Simulation summary

Within r²SCAN on HSE06 geometries, the Ga<sub>Al</sub>-F<sub>O</sub> associate in θ-aluminum oxide (charge state 0, S = 1/2, at the Al site coordinated by 4 O (average distance 1.77 Å) and the O site coordinated by 3 Al (average distance 1.83 Å), approximately Cs symmetry) (remark: this charge is never the stable one) is found to have a net spin on all the Al atoms of 0.06 electrons, a net spin on all the F atoms of 0.12 electrons, a net spin on all the Ga atoms of 0.45 electrons and a net spin on all the O atoms of 0.37 electrons. The Ti<sub>Al</sub>-Si<sub>Al</sub> associate in wurtzite aluminum nitride (0 charge state, S = 1, near-C1 symmetry) was studied in PBEsol on HSE06 geometries, where its net spin on all the Al atoms equals 0.26 electrons, its net spin on all the N atoms equals 0.29 electrons, its net spin on all the Si atoms equals 0.02 electrons and its net spin on all the Ti atoms equals 1.43 electrons.